Calculated properties

crystal; functional; remark; result
LaScO3/Ba0.5Sr0.5TiO3, strained to NdScO3 (001); a dielectric-dependent hybrid+SOC; -; "VBO (LaScO3 − Ba0.5Sr0.5TiO3) -0.377 eV; computed band gap Eg of LaScO3 6.18 eV; computed band gap Eg of Ba0.5Sr0.5TiO3 3.18 eV"
cubic La(100) deposited on tetragonal CuGaSe2(101); r2SCAN+rVV10; -; "shortest nearest-neighbour distance across the interface 2.62 Å; interface dipole -1.36 eV"
hexagonal V2AlC(0001) deposited on tetragonal CoGa3(111); r2SCAN+rVV10; -; "ideal work of separation 4.04 J/m²; shortest nearest-neighbour distance across the interface 2.51 Å; contact potential difference 0.418 eV"
rock-salt InTe(100)/ferroelectric orthorhombic ZrO2(110) interface, fit 3; r2SCAN+rVV10 with HSE06 band edges; this method failed a lab check: a barrier's change between two metals on one substrate; "n-type SBH 1.87 eV; p-type SBH 3.63 eV"
orthorhombic MoP2(021)/tetragonal MgAs4(100) interface; r2SCAN+rVV10 with HSE06 band edges; this method failed a lab check: a barrier's change between two metals on one substrate; "n-type SBH 0.943 eV; p-type SBH 0.460 eV"
hexagonal NbAu2(11-20)/tetragonal ZrO2(001) interface; r2SCAN+rVV10 with HSE06 band edges; this method failed a lab check: a barrier's change between two metals on one substrate; "n-type SBH 1.50 eV; p-type SBH 4.19 eV"
Fd-3m MgSc2S4(100) on Fm-3m LiBr(100); r2SCAN+rVV10; -; "ideal work of separation 0.354 J/m²; shortest nearest-neighbour distance across the interface 2.33 Å; interface dipole 1.53 eV"
F-43m ZnS(110) on R-3m AgScO2(01-12); r2SCAN+rVV10 with HSE06 band edges; -; "VBO (ZnS − AgScO2) 0.222 eV; CBO (ZnS − AgScO2) 0.104 eV"
Fm-3m K2O(110) on I-42d CuGaSe2(110); r2SCAN+rVV10; -; "ideal work of separation 1.25 J/m²; shortest nearest-neighbour distance across the interface 1.78 Å; interface dipole -3.11 eV"
orthorhombic SrCaGe(100) deposited on zinc-blende ZnTe(110); r2SCAN+rVV10; -; "ideal work of separation 1.30 J/m²; shortest nearest-neighbour distance across the interface 2.29 Å; interface dipole -2.36 eV"
cubic MgS(100) deposited on cubic BaZrO3(100); r2SCAN+rVV10; -; "ideal work of separation 0.857 J/m²; shortest nearest-neighbour distance across the interface 2.13 Å; interface dipole 0.990 eV"
cubic Si(111) covered by 4H-CdBr2(0001) [4H polytype]; r2SCAN+rVV10 with HSE06 band edges; -; "VBO (CdBr2 − Si) -2.63 eV; CBO (CdBr2 − Si) 0.138 eV"
fcc Ag(100) deposited on tetragonal YSi2(001), fit 2; r2SCAN+rVV10; -; "ideal work of separation 1.96 J/m²; shortest nearest-neighbour distance across the interface 2.41 Å; contact potential difference -0.299 eV"
cubic TbHg(100) deposited on cubic VN(100); r2SCAN+rVV10; -; "ideal work of separation 2.64 J/m²; shortest nearest-neighbour distance across the interface 2.28 Å; contact potential difference -0.261 eV"
rhombohedral HgIn(01-12)/rhombohedral MgCO3(10-14) interface; r2SCAN+rVV10 with HSE06 band edges; this method failed a lab check: a barrier's change between two metals on one substrate; "n-type SBH 2.30 eV; p-type SBH 4.85 eV"
SbI3 on MoSi2N4; r2SCAN+rVV10 with HSE06 band edges; this method failed a lab check: barrier for holes; VBO (MoSi2N4 − SbI3) 0.473 eV
orthorhombic PbZrO3(100) covered by orthorhombic SrZrO3(001), fit 3; r2SCAN+rVV10 with HSE06 band edges; -; "VBO (SrZrO3 − PbZrO3) -1.44 eV; CBO (SrZrO3 − PbZrO3) 0.331 eV"
triclinic In4Sn3O12(01-1) deposited on trigonal ZrS2(0001); r2SCAN+rVV10; -; "ideal work of separation 0.718 J/m²; shortest nearest-neighbour distance across the interface 1.94 Å; interface dipole 0.133 eV"
rhombohedral FeBO3(10-14) deposited on X1-La2SiO5(10-1); r2SCAN+rVV10; -; "ideal work of separation 1.27 J/m²; shortest nearest-neighbour distance across the interface 1.89 Å; interface dipole 1.44 eV"
fcc Ag(110) deposited on monoclinic Ba3As14(010); r2SCAN+rVV10; -; "shortest nearest-neighbour distance across the interface 2.60 Å; interface dipole -0.234 eV"
rhombohedral GeSb2Te4(0001) covered by cubic KCl(100); r2SCAN+rVV10 with HSE06 band edges; -; "VBO (KCl − GeSb2Te4) -2.75 eV; CBO (KCl − GeSb2Te4) 3.61 eV"
Ibam SiS2(110) on Fd-3m Ge(110), fit 3; r2SCAN+rVV10 with HSE06 band edges; -; "VBO (SiS2 − Ge) -2.60 eV; CBO (SiS2 − Ge) 0.609 eV"
fcc Cu(100) deposited on hexagonal Sr(0001), fit 2; r2SCAN+rVV10; -; "ideal work of separation 1.90 J/m²; shortest nearest-neighbour distance across the interface 2.76 Å; contact potential difference 1.79 eV"
1L-MoTeS/1L-MoTe2; r2SCAN+rVV10; -; "interface binding energy 17.9 meV Å⁻²; vertical distance between the layers 3.57 Å; interface dipole 0.211 eV"